DFT results

DFT-LDA gives a coherent rutile TiO₂/HfO₂ multilayer with periodic (100) stacking (1 and 1 cation planes in turn, stress-free, space group Cmm2, the ideal rutile cell's axes) (remark: not checked against measurements) a lattice constant a of 4.668 Å, a lattice constant b of 4.668 Å, a lattice constant c of 3.095 Å, a volume per formula unit of 33.71 Å³ and a largest deviation of a cell angle from 90° of 1.0 degrees.
r²SCAN+rVV10 gives the 4-formula-unit perovskite SrTiO₃ cell containing 2 Y in place of Sr and 1 vacant Sr site (configuration: lowest-energy found, stress: none, space group: Pm, axes: pseudocubic (a ≤ b ≤ c)) (remark: not checked against measurements) a lattice constant a of 3.788 Å, a lattice constant b of 3.825 Å, a lattice constant c of 3.850 Å, a volume per formula unit of 55.78 Å³, a mean bond angle at the anions that join octahedra of 152.9 degrees and a largest deviation of a cell angle from 90° of 1.2 degrees.
HSE predicts that polar orthorhombic ZrO₂ (space group Pca2_1) with 3.12% of the cations replaced by Sr and 6.25% by Ta (σ = 0, single SQS configuration, Zr₂₉Ta₂SrO₆₄) (remark: not checked against measurements) has a lattice constant a of 5.277 Å, a lattice constant b of 5.063 Å and a lattice constant c of 5.093 Å.
r²SCAN+rVV10 predicts that wurtzite-structure Al₀.₆₇Sc₀.₃₃N with 8.33% of its cation sites occupied by B (σ = 0, single SQS configuration, Al₂₈Sc₁₆B₄N₄₈) (remark: not checked against measurements) has a lattice constant a of 3.245 Å and a lattice constant c of 4.920 Å.